Calculated properties

formula; symmetry; case; functional; remark; lowest principal value of the saddle's elastic dipole less the ground state's orientation average (positive if it expands the crystal) [eV]; middle principal value of the saddle's elastic dipole less the ground state's orientation average (positive if it expands the crystal) [eV]; highest principal value of the saddle's elastic dipole less the ground state's orientation average (positive if it expands the crystal) [eV]
zinc-blende gallium phosphide; F-43m; diffusion of P-site S via P vacancies, path: the lowest for long-range travel, charge -2; r2SCAN; "a rival form or path lies close; not checked against measurements"; -23.0; 6.9; 9.1
zinc-blende boron nitride; -; interstitial Sb diffusion, path: the lowest for long-range travel, charge +3; r2SCAN; "depends on the cell's size; a rival form or path lies close; not checked against measurements"; -10.8; 9.4; 49.0